First-principles data

With r2SCAN ΔSCF on r2SCAN+rVV10 geometries, we obtain for an N atom (in a molecule with no bond to the surface; bonded to H and 2 C; accepting an H bond from O) of intact adsorbed HNMe2 on amorphous SiO2 with 4.1 OH per nm² (coverage 0.69 per nm²) (remark: not checked against measurements; one small patch, and a learned potential made the glass; the surface is metastable, as it has a lower form; at best metastable, as a reacted form is lower) a core-level N 1s binding-energy shift (relative to N bonded to H and 2 C in gaseous HNMe2) of 1.01 eV, an initial-state part of the N 1s shift (relative to N bonded to H and 2 C in gaseous HNMe2) of 1.90 eV and a final-state (screening) part of the N 1s shift (relative to N bonded to H and 2 C in gaseous HNMe2) of -0.89 eV.
With HSE06 ΔSCF on r2SCAN+rVV10 geometries, we obtain for an N atom (in ClH7HfN3Si; bonded to 2 H, Si and Hf) of the adsorbed product of the step Hf-N-H* + SiH2Cl2 → Hf-N-SiH2Cl* + HCl (earlier: HfCl4 binds at N-H and loses Cl as HCl, then NH3 replaces the grafted group's Cl with NH2, releasing HCl (three times)) on NH₂- and NH-covered beta-phase Si₃N₄(0001) (6.0 and 6.0 per nm², respectively) (adsorption density 0.67 nm⁻²) (remark: not checked against measurements; the product may have lower forms) a nitrogen 1s core-electron binding energy shift (ΔCEBE) from N bonded to 3 H in gaseous NH₃ of -3.51 eV.
With HSE06 ΔSCF, we obtain for an N atom (bonded to 1 H at 1.02 Å and 3 Si at 1.79 to 1.88 Å; bonded to the added H; 2.0 Å into the amorphous Si3N4 from the interface) at interstitial H (charge +1; 1.5 Å into the amorphous Si3N4 from the interface) in a stack of Si3N4 on Si(001) (remark: atoms' shifts narrowly missed their lab check; one small model of the interface) a N 1s core-level shift (CLS) referenced to the same atom in the defect-free cell of 2.86 eV.
Calculations on Sc on Al's site in wurtzite AlN in P63mc (charge 0, atom: N with 4 Al at 1.91 to 1.93 Å, 3.0 Å from the defect) with PBEsol ΔSCF on r2SCAN geometries (remark: such values missed their lab check) yield a N 1s core-level shift (CLS) referenced to the ideal bulk crystal of 0.18 eV.
With PBEsol ΔSCF on r2SCAN+rVV10 geometries, we obtain for an N atom (bonded to H and 2 C, and to Si of the surface) of intact adsorbed HNEtMe on unpassivated silicon (100) in the p(2×2) tilted-dimer structure (adsorption density 0.85 nm⁻²) (remark: not checked against measurements) a core-level N 1s binding-energy shift (relative to N bonded to H and 2 C in gaseous HNEtMe) of 1.41 eV.
Calculations on an N atom (bonded to 2 C and Hf; one of 2 alike) of intact adsorbed Hf(NMe2)4 on fluorinated monoclinic HfO₂(1̄11) with a surface F density of 18.3 × 10¹⁴ cm⁻² (adsorption density 0.76 nm⁻²) with HSE06 ΔSCF on r2SCAN+rVV10 geometries (remark: not checked against measurements; the surface is metastable, as it has a lower form; a bond of the surface opens) yield a N 1s CLS vs. the N site with one Hf and 2 C as bonded neighbours in gas-phase TDMAHf of 1.82 eV.
Calculations on an N atom (bonded to 1 H at 1.00 Å and 3 Ga at 1.95 Å; bonded to the added H; 6.4 Å into the GaN from the interface at the N face (000-1) of GaN) at interstitial H (charge +1; 5.4 Å into the GaN from the interface at the N face (000-1) of GaN) in a stack of Al₀.₂₅Ga₀.₇₅N grown pseudomorphically on GaN(0001) with PBEsol ΔSCF on HSE06 geometries (remark: atoms' shifts narrowly missed their lab check; one small model of the interface; the alloy is an ordered stand-in) yield a N 1s core-level shift (CLS) referenced to the same atom in the defect-free cell of 1.08 eV, a ΔEB^initial(N 1s) vs. the same atom without the defect of 0.71 eV and a N 1s chemical shift due to final-state effects, relative to the same atom in the defect-free system of 0.37 eV.
With PBEsol ΔSCF on r2SCAN+rVV10 geometries, we obtain for an N atom (in C8H20N2Si; bonded to 2 C and Si) of reacted SiH2(NEt2)2 (split into C8H20N2Si (on Ru) and 2 × H (on Ru)) on clean Ru(0001) (adsorption density 0.63 nm⁻²) (remark: not checked against measurements; other products may be lower) a core-level N 1s binding-energy shift (relative to N bonded to 2 C and Si in gaseous SiH2(NEt2)2, after adding the adsorbate-free surface's work function) of -0.32 eV.
Calculations on the Pt interstitial in hexagonal GaN (charge 0, atom: N with 3 Ga at 1.87 to 1.96 Å and 1 Pt at 2.05 Å, 2.0 Å from the defect) with r2SCAN ΔSCF (remark: such values missed their lab check) yield a N 1s core-level shift (CLS) referenced to the ideal bulk crystal of -0.64 eV, an initial-state contribution to the N 1s core-level shift relative to the perfect crystal of -0.44 eV and a final-state relaxation contribution to the N 1s BE shift from the perfect-lattice value of -0.20 eV.
Calculations on an N atom (bonded to 4 Si at 1.80 to 2.03 Å; 2.0 Å from the defect's centre; 5.5 Å into the amorphous Si3N4 from the interface) at a Si dangling bond (backed by three N) (charge +1; 6.4 Å into the amorphous Si3N4 from the interface) in a stack of SiO2 on Si3N4 (model 2) with r2SCAN ΔSCF on HSE06 geometries (remark: atoms' shifts narrowly missed their lab check; one small model of the interface) yield a N 1s CLS vs. mean BE inside defect-free a-Si₃N₄ of 2.03 eV.
Calculations on an N atom (in C6H19AlN3; bonded to 2 C and Al, and to Al of the surface) of reacted Al(NMe2)3 (turned into C6H19AlN3 (with H from the slab, on Al and O)) on Al₂O₃ (amorphous, 7.2 surface OH per nm²) (adsorption density 0.90 nm⁻²) with r2SCAN ΔSCF on r2SCAN+rVV10 geometries (remark: not checked against measurements; one small patch, and a learned potential made the glass; the surface is metastable, as it has a lower form; other products may be lower) yield an Eb(N 1s) − Eb(1s of N bonded to 2 C and Al in gaseous Al(NMe2)3) of 0.71 eV, an initial-state part of the N 1s shift (relative to N bonded to 2 C and Al in gaseous Al(NMe2)3) of 1.50 eV and a final-state (screening) part of the N 1s shift (relative to N bonded to 2 C and Al in gaseous Al(NMe2)3) of -0.79 eV.